First-principles data

We ran DFT (r2SCAN) on a neutral N self-interstitial (N_{i}) in VNb2HfN4 (#156) (32-atom supercell) and found that its maximum host-atom displacement Δr_max is 0.637 angstrom.

When a neutral Bi interstitial in Pd8In2Bi (P4/mmm) (33-atom cell) is calculated with DFT (r2SCAN), the maximum host-atom displacement Δr_max is 2.660 angstrom.

We ran DFT (r2SCAN) on a neutral Si self-interstitial (Si_{i}) in Ge4SiC (#119) (30-atom supercell) and found that its maximum host-atom displacement Δr_max is 1.680 angstrom.

We ran DFT (r2SCAN) on a neutral O interstitial defect (O_{i}) in SnIn5Y2 (#55) (32-atom supercell) and found that its maximum host-atom displacement Δr_max is 0.326 angstrom.